First-principles data

| Crystal | Space group | System | Method | DC dielectric constant specified in the AMSET settings | Effective POP energy [meV] |
|---|---|---|---|---|---|
| BiScTe3 | P2/m | temperature: 600, bands: hse06, carriers: electrons, doping: 19 | phonons at Γ and the response to a field (r2SCAN+rVV10) | 25.3 | 18 |
| Ba3BiN | P63/mmc | temperature: 600, bands: hse06, carriers: holes, doping: 19 | phonons at Γ and the response to a field (r2SCAN) | 34.5 | 20 |
| chalcopyrite-type BeSiP2 | - | - | phonons at Γ and the response to a field (r2SCAN) | 9.8 | 65 |
| rock salt barium telluride | Fm-3m, No. 225 | - | phonons at Γ and the response to a field (r2SCAN+rVV10) | 11.1 | 17 |